Within harmonic transition-state theory on RPBE//rev-vdW-DF2, the hydrogenation of hfac* by CH3CH2OH* to hfacH* and CH3CH2O* on Cu(111) (Hhfac: hexafluoroacetylacetone (enol), hfac: hexafluoroacetylacetonate) is found to have a log10 of the reverse rate constant in s⁻¹ at 300 °C, per site at unit coverages of 2.4.
The intrinsic stacking fault (ISF) on (111) in Pd (palladium) in No. 225 (under 3% tensile strain along the plane's normal, counting the work against that constant stress) was studied in PBEsol on r2SCAN geometries (remark: not checked against measurements), where its planar fault energy equals 134 mJ/m².
an isolated system of one neutral tin atom and one neutral xenon atom (lowest electronic state found, the interaction energy over the bare nuclei's repulsion) was studied in scalar-relativistic r2SCAN (remark: not checked against measurements), where its screening function φ(0.35 Å) equals 0.0878, its screening function φ(0.4 Å) equals 0.0703, its screening function φ(0.45 Å) equals 0.0572, its screening function φ(0.5 Å) equals 0.0470, its screening function φ(0.6 Å) equals 0.0317 and its screening function φ(0.7 Å) equals 0.0219.
Slip along [110] on the (001) plane of GeO2 (germanium oxide) in No. 136 (between atomic planes 1.44 Å apart) was studied in DFT (r2SCAN), where its magnitude of the slip vector equals 6.239 Å.
Within transition-state theory on optB88-vdW//r2SCAN+rVV10, the reaction Ru(tmm)(CO)3 → Ru(tmm)(CO)2* + CO* (Ru(tmm)(CO)3 = tricarbonyl(trimethylenemethane)ruthenium) at a full inhibitor layer of butanal (bound by butanal → C4H7O* + ½ H2; 5.6 per nm²), less one molecule per cell, on clean TiN (100) facet (1.78 nm² cell, gas at 10 Pa) (remark: not checked against measurements; the product can fall back, so it assumes a further step that takes 1 s; with estimated vibrations) is found to have a log10 of the net rate per site in s⁻¹ at 150 °C, for this reaction in the absence of competing ones of -24.1, a log10 of the net rate per site in s⁻¹ at 250 °C, for this reaction in the absence of competing ones of -20.0 and a log10 of the net rate per site in s⁻¹ at 350 °C, for this reaction in the absence of competing ones of -17.4.
A H–F defect pair (H_i–F_i) in zinc-blende Si0.5Ge0.5 in No. 216 (an ordered alloy, charge 0, C3v symmetry, local vibrational mode: the 2nd highest of 5, mainly a stretch of Si-F) was studied in DFT (r2SCAN), where its isotopic shift Δν in the harmonic approximation (³⁰Si relative to ²⁸Si at a site 1.70 Å from the F of the defect) equals -7.8 cm^-1.
Within RPBE on r2SCAN geometries, the intrinsic (111) stacking fault in a random A1-type Au0.917Sn0.083 solid solution (without segregation) (remark: the same calculation in r2SCAN missed its lab check) is found to have an areal fault energy of -6.1 mJ/m².
Within r2SCAN on HSE06 geometries, a substitutional Mg impurity (Mg_C) in cubic diamond (carbon) (charge 0, spin 1, about C3v symmetry, nucleus: C with 4 C at 1.53 to 1.54 Å, 3.7 Å from the atom with the most spin, mean of 6 alike) (remark: in a test radical the isotropic part was over 25% off the all-electron value) is found to have a ¹³C isotropic hyperfine parameter a_iso of 3.14 MHz and a ¹³C anisotropic hyperfine parameter b (A∥ = a + 2b) of 0.85 MHz.
Within harmonic transition-state theory on RPBE//rev-vdW-DF2, C2_ads → 2 C_ads on HfN(100) (Hf/N-term.) (remark: the program warned about an electronic state) is found to have a decadic logarithm of the forward rate coefficient in s⁻¹ at 200 °C of -21.0, a decadic logarithm of the forward rate coefficient in s⁻¹ at 300 °C of -15.2, a decadic logarithm of the forward rate coefficient in s⁻¹ at 400 °C of -11.1 and a log10 of the reverse rate constant in s⁻¹ at 300 °C, per site at unit coverages of -0.5.
A C atom (bonded to O and S) of gaseous carbonyl sulfide (COS) (isolated molecule) was studied in PBEsol ΔSCF on r2SCAN+rVV10 geometries, where its C 1s core ionization energy (vacuum-level reference, calibrated using one measured peak) equals 295.23 eV and its C 1s XPS peak shift in binding energy, referenced to C with 4 bonded H neighbours in CH4 vapour equals 4.39 eV.
Within TASK, an O vacancy near the monoclinic-HfO2(001)/amorphous-SiO2 interface (4.6 Å into the amorphous SiO2 from interface 2, at a site bonded to 2 Si) (remark: one site in one model; shallow levels aren't counted) is found to have a lowest-formation-energy charge state at the VBM of monoclinic HfO2 of 2 e and a charge state of lowest formation energy, Fermi level at the CBM of monoclinic HfO2 of 0.00 e.
Within RPBE//rev-vdW-DF2, the CH3* adlayer on ε-TaN(10-11) (N termination) (1.12 nm² cell) (remark: not checked against measurements; at best metastable in rev-vdW-DF2; a forced packing, past saturation) is found to have an average adsorption energy per adsorbate at a coverage of 14.3 nm⁻² (negative if bound) of -0.12 eV.
Within hybrid DFT (HSE06), a silicon dangling bond back-bonded to three silicon atoms near the interface of HfSiO4 with Si(001) (0.7 Å into the Si from interface 1, the upper (001) face of Si against HfSiO4) (remark: one site in one model; shallow levels aren't counted) is found to have a stable defect charge at EF − EV = 0, with EV that of Si of 1 e and a thermodynamically stable charge state for EF at the Si CBM of -1 e.
Within PBEsol ΔSCF on r2SCAN+rVV10 geometries, a surface Al atom (bonded to 4 O; 2.4 Å below the adsorbate-free surface's top heavy atom) beside reacted SiCl4 (split into Cl2Si (on O) and 2 × Cl (on Al)) on bare non-crystalline Al2O3 (coverage 0.90 per nm²) (remark: its lab check passed, but had no case like this; one small patch, and a learned potential made the glass; other products may be lower) is found to have a ΔEB(Al 2p3/2) relative to the substrate line of 0.60 eV.
the gas-phase reaction AuMe3(PMe3) → AuMe2(PMe3) + Me was studied in a collision-limit estimate on CCSD(T)//PBE0-D3(BJ) (remark: not checked against measurements), where its log10 of an upper bound on the high-pressure rate constant in s⁻¹ at 200 °C equals -7.3, its log10 of an upper bound on the high-pressure rate constant in s⁻¹ at 300 °C equals -2.7 and its log10 of an upper bound on the high-pressure rate constant in s⁻¹ at 400 °C equals 0.6.
the aqueous cleavage of the Si-C bond of SiF-CH2 at a corner of the cage Si4(CH2)6, whose other corners bear H (a cluster model of SiC) by water (3 further explicit waters, in pure water, associative path) was studied in PBE0-D3(BJ)/SMD//B3LYP-D4 (remark: this method missed its lab check), where its largest free energy barrier at 25 °C measured from the reactants or any preceding minimum equals 187.4 kJ mol⁻¹ and its per-bond log10 TST rate (rate in s⁻¹) in water alone at T = 25 °C equals -20.0.